Simulation summary

crystal; symmetry; system; theory; result
CoF₃; R3̄c, no. 167; strained +3.6% in shear between [112̄0] and [0001]; PBE; "mean NN distance 1.888 Å; min. Co–1NN distance 1.877 Å; longest Co bond length in the first coordination shell 1.911 Å"
Nb₃Ta₃C₄; P3m1, no. 156; same cell size and shape as Hf₃Nb₃C₄; r²SCAN; "mean NN distance 2.209 Å; mean first-shell distance at the Ta site 2.270 Å"
WMoSb₂; P3̄m1, no. 164; same cell size and shape as CrWSb₂; PBE; "mean NN distance 2.763 Å; average nearest-neighbor distance at the 8-coordinate Mo site 2.818 Å"
8H-SiC; -; ε = +1.5% along [112̄0], all other strain components zero; PBE; "mean NN distance 1.900 Å; min. Si–1NN distance 1.900 Å; longest Si bond length in the first coordination shell 1.912 Å"